First-principles data

We ran LDA on a neutral Ge vacancy (next to 1 C) in Ge3C [P3m1] (36-atom cell) and found that its largest shift of a host atom is 0.528 Å.
We ran PBE on neutral antisite Ti on the Mn sublattice (Ti_Mn) (site 2 of 2) in Ti₈Mn₄Be₃Os [No. 221] (32-atom supercell) (remark: doubtful) and found that its density of states within about 0.4 eV of the Fermi level is 0.793 states/eV per atom, its net spin moment of the cell is 3.61 μB and its largest spin moment on one atom is 1.077 μB.
When a 2D form of TiS₃ (titanium trisulphide) [No. 11] (3-layer slab) is calculated with rVV10, the cleavage energy is 0.43 J/m².
When a Ti atom occupying a W lattice site (Ti_W) in WGe₂ (tungsten digermanide) [No. 71] (+0.8% biaxial strain in the (100) plane, 1/9 doping) is calculated with SevenNet-0 (machine-learned potential), the substitution energy is -1.13 eV.
When a Cd atom occupying a Hg lattice site (Cd_Hg) (site 2 of 2) in Hg₆Si₂O₇ [No. 12] (Cd doping level: 16.7%) is calculated with HSE06@PBE, the calculated widest gap near the Fermi level is 1.762 eV and the calculated gap between filled and empty levels is 1.762 eV.
We ran PBE+D3(BJ) on a 2D form of Sc₂Sb₂S₃Te₃ [No. 8] (2-layer slab) and found that its mean distance to the nearest neighbour is 2.656 Å, its height between the outermost atoms is 16.93 Å and its mean spacing of the layers is 9.694 Å.
When the (10-10) surface of InVC2 [P63mc] (8.9 Å film) is calculated with optB88-vdW (remark: doubtful: it includes the strain energy of another functional's geometry), the surface energy is 1.70 J/m².
We ran HSE06@PBE on the (11-20) surface plane of Cd₂SSe [No. 156] (thickness t = 8.6 Å) and found that its calculated smallest direct gap is 2.478 eV.
We ran PBE on BaEuO₂ [No. 123] and found that its density is 6.974 g/cm³, its mean distance to the nearest neighbour is 2.673 Å, its mean distance from Eu to its 6 nearest neighbours is 2.674 Å and its mean distance from Ba to its 6 nearest neighbours is 2.674 Å.
We ran revPBE on the (010) surface plane of W₄Mo [No. 69] (thickness t = 6.7 Å) and found that its work function is 4.47 eV.
When Sr3Ge2As4 [P21/c] is calculated with PET-MAD-S 1.6 (machine-learned potential), the formation energy is -0.96 eV per atom.
We ran r2SCAN on HfZrTi₂S₈ [No. 1] (remark: doubtful: it includes the strain energy of another functional's geometry) and found that its energy of mixing from HfTiS4 and ZrTiS4 in the Pc structure is -0.033 meV/atom.
We ran PBE+D3(BJ) on a 2D form of WSSe [No. 164] (2-layer slab) and found that its mean distance to the nearest neighbour is 2.454 Å, its height between the outermost atoms is 9.455 Å and its mean spacing of the layers is 6.132 Å.
When Sb2STe2 [R3m] is calculated with LDA, the calculated smallest direct gap is 0.457 eV.
In the lab, the (110) surface of GaAs (F-43m) shows an ionisation energy of 5.48 eV (single crystal, (110) face, 1x1 surface). We ran HSE06@PBE on the (110) surface plane of GaAs (gallium monoarsenide) (thickness t = 10.2 Å) and found that its ionization potential is 5.28 eV.
When neutral antisite Li on the Nb sublattice (Li_Nb) (site 2 of 2) in NaLiNb₂O₆ [No. 146] (40-atom supercell) is calculated with PBE, the net spin moment of the cell is 4 μB and the largest spin moment on one atom is 0.667 μB.
Measurements on InAs (F-43m) find an electron affinity of 4.9 eV (300 K). We ran HSE06 on the (10-10) surface plane of WZ indium monoarsenide (thickness t = 3.8 Å) and found that its electron affinity is 3.50 eV.
When InSbSeTe2 [R3m] is calculated with PBE+D3(BJ), the formation energy is -0.25 eV per atom.
We ran PBE+D3(BJ) on the neutral S vacancy (V_S) (site 2 of 4) in WMoS₄ [No. 160] (vs. pure elements, 24 atoms/cell) and found that its formation energy is 3.31 eV.
When the (010) surface of TiPdSi2 [Pmc21] (14.3 Å film) is calculated with PBEsol, the mean distance to the nearest neighbour is 2.425 Å, the distance between the film's outermost nuclei is 13.57 Å and the shortest distance between two atoms is 2.351 Å.
We ran PBEsol on the (010) surface plane of PtNiGeSi [No. 26] (thickness t = 6.0 Å) and found that its work function is 4.60 eV.
When Mg₂Zn₃O₅ [No. 8] is calculated with r2SCAN, the lattice constant a is 10.67 Å, the lattice constant b is 3.232 Å, the lattice constant c is 7.891 Å and the β of the conventional cell is 119.6 °.
We ran r2SCAN+D3(BJ)-ATM+SOC on a neutral S vacancy (site 3 of 3) in W2S3Se [P3m1] (24-atom cell) and found that its calculated widest gap near the Fermi level is 0.238 eV and its calculated gap between filled and empty levels is 0.238 eV.
When BaSrZrSnO6 [I-4] is calculated with rigid-ion Morse (force field) (remark: doubtful), the shear modulus (Hill average) is 94.17 GPa, the Young's modulus (Hill average) is 235.8 GPa, the highest zone-centre vibration of the computed cell is 902.9 cm⁻¹, the Poisson's ratio (Hill average) is 0.252, the longitudinal speed of sound in a polycrystal is 6.756 km/s and the transverse speed of sound in a polycrystal is 3.889 km/s.
We ran PBEsol on AlB2-type ZrB2 [P6/mmm] and found that its resistivity times mean free path, ρλ (along c) is 24.33 10⁻¹⁶ Ω m².
We ran PBE+D3(BJ) on the (11-20) surface plane of Al₄P₃As [No. 160] (thickness t = 5.9 Å) and found that its ionization potential is 5.49 eV.
We ran PBEsol on Y₃Ga₂InN₆ [No. 8] and found that its formation energy is -0.92 eV per atom.
When a 2D form of TaNbW₂S₈ is calculated with r2SCAN, the calculated band gap is 0.00 eV.
When the (010) surface plane of Ge₂STe [No. 8] (thickness t = 8.1 Å) is calculated with PBEsol, the calculated smallest direct gap is 1.093 eV.
We ran MACE-MPA-0 (machine-learned potential) on WMoC [Pna21] and found that its formation energy is -0.11 eV per atom.
Experimentally, CdSe (P63mc) has an ionisation energy of 6.65 eV. We ran PBEsol on the (11-20) surface of wurtzite CdSe [P63mc] (8.6 Å film) and found that its ionization potential is 5.84 eV.
We ran RPBE on W₂HfSnS₈ [No. 12] and found that its density of states within about 0.4 eV of the Fermi level is 0.388 states/eV per atom.